First-principles data

crystal & space group & functional & ε$_1$ at 633 nm & imaginary dielectric function ε$_2$(633 nm) \\
\hline
Sr$_2$CuP$_2$ & C2/m & r²SCAN & 13 & 8.1 \\
YSc$_2$Se$_4$ & Cmcm & r²SCAN & 5.9 & 0.95 \\
Ti$_2$VB$_6$ & P6/mmm & r²SCAN & -0.56 & 26 \\
Y6Ru5In & Cmmm & r²SCAN & -4.6 & 12 \\
pyrochlore Lu$_2$Rh$_2$O$_7$ & - & r²SCAN & 5.9 & 0.67 \\
RuPtCuSi & F-43m & r²SCAN & 0.23 & 17 \\
Ca$_2$PtIn & P4/mmm & r²SCAN & -12 & 6.9 \\
La$_2$AgAuGe$_2$ & P-6m2 & r²SCAN & 1.0 & 15 \\
VPd$_3$ & P6$_3$/mmc & r²SCAN & -1.7 & 34 \\
Y$_2$CuAl$_3$ & P3m1 & r²SCAN & -5.1 & 18 \\
LaPS & Pnma & r²SCAN & 10 & 4.8 \\
LaNi$_6$Al$_6$ & Immm & r²SCAN & -4.4 & 17 \\
Y$_6$Au$_2$Zn & Immm & r²SCAN & -5.9 & 17 \\
TaV$_2$Al & P4/mmm & r²SCAN & 10 & 27 \\
La2NiTe & R-3m & r2SCAN+rVV10 & 11 & 7.6 \\
RhTi$_6$N$_4$ & Cmcm & r²SCAN & -4.8 & 17 \\
cubic perovskite SrTaO$_3$ & - & r²SCAN & -1.5 & 0.45 \\
Ni$_7$In$_2$GaAs$_2$ & C2/m & r²SCAN & -9.6 & 20 \\
V$_4$CuAuC$_2$ & P-6m2 & r²SCAN & -1.7 & 30 \\
Mg$_8$In$_5$Ga & I-4 & r²SCAN & -32 & 21 \\
HoNiGa & Pnma & r²SCAN & -2.4 & 19 \\
YMgSi & P-62m & r²SCAN & 12 & 19 \\
BaSrNi4Si2 & P-6m2 & r²SCAN & -1.5 & 11 \\
La$_3$Ni$_2$In$_4$ & C2/m & r²SCAN & 2.6 & 22 \\
WNiRh & Imm2 & r²SCAN & 7.4 & 39 \\
LaAu$_4$ & I4/mmm & r²SCAN & -13 & 16 \\
Zr$_6$Rh$_5$Zn & Immm & r²SCAN & -5.3 & 15 \\
Pt6CuSn & P4/mmm & r²SCAN & -7.8 & 35 \\
Cu$_5$ZnGa$_2$ & P4/mmm & r²SCAN & -1.9 & 5.1 \\
Rh$_4$Sn$_3$Si & Pm & r²SCAN & 0.84 & 17 \\
Sr2Pt4Sn3Ge & P-4m2 & r²SCAN & -10 & 13 \\
Co$_2$AuSn$_4$ & R-3m & r²SCAN & 6.0 & 21 \\